Simulation summary

Within HSE06@PBE, Mg₁₈STe₁₇ (space group R3m) is found to have a calculated widest band gap in the vicinity of the Fermi level of 3.177 eV and a calculated energy gap between occupied and unoccupied states of 3.177 eV. Within PBE+D3(BJ), a rhenium atom occupying a molybdenum lattice site in 2H-MoS₂ (space group P6₃/mmc) (1 out of 8) is found to have a substitutional energy of 1.9 eV. Within PBE, the (010) surface of ordered PtGe₀.₅Si₀.₅ (space group Pmn2₁) (film thickness 11.6 Å) is found to have a mean nearest-neighbour distance of 2.467 angstrom, a separation of the film's two opposite outermost atomic planes of 10.76 angstrom and a minimum nearest-neighbour distance of 2.375 angstrom. Within PBEsol, the (10-10) surface of Co2NiSi6 (space group P-3m1) (6.5 Å film) is found to have an average DOS within approximately ±0.2 eV of the Fermi level of 0.507 states/eV per atom. Within PBE, NaTl-type LiZn (space group Fd-3m) is found to have a formation energy from the elements of -0.2 eV per atom. Within PET-OMat-S (machine-learned potential), PdPt3S4 (space group Fmmm) is found to have a Hill-averaged shear modulus G_H of 30.51 GPa, a VRH Young's modulus of 83.49 GPa, a highest zone-center phonon frequency of the computed cell of 435.6 cm^-1, a mixing energy relative to PtS and PdS in the P42/mmc structure of -0.513 meV per atom, a Poisson's ratio (Voigt–Reuss–Hill average) of 0.368 and a polycrystalline longitudinal sound velocity of 4.053 km/s. Within PBEsol, neutral hydrogen at an interstitial site in anti-ThCr2Si2-type BiLa₂O₂ (relative to the pure elements, supercell of 25 atoms) is found to have a defect formation energy of 0.2 eV. Within PBE+D3(BJ), a 2D sheet of BiSbSe₂Te (space group C2/m) (1-layer) is found to have an electron affinity χ of 4.7 eV. Within LDA, the (11-20) surface of C₂TiW (space group R-3m) (film thickness 6.0 Å) is found to have an electron work function of 4.5 eV. Within PBE, the (110) surface of AlGaScTa (space group Pmm2) (film thickness 7.1 Å) is found to have an electron work function of 4.0 eV. Within PET-MAD-S 1.6+D3(BJ) (machine-learned potential), ordered Al₀.₁₂₅Ga₀.₈₇₅N (space group P3m1) is found to have a formation energy from the elements of -0.8 eV per atom. The (100) surface of ordered MnSi₀.₅Ge₀.₅ (space group P2₁) (film thickness 13.9 Å) was studied in PBE, where its average DOS within approximately ±0.2 eV of the Fermi level equals 0.666 states/eV per atom, its spin polarisation of the electronic states near the Fermi level equals -20.68 % and its largest atomic spin magnetic moment equals 2.914 Bohr magnetons.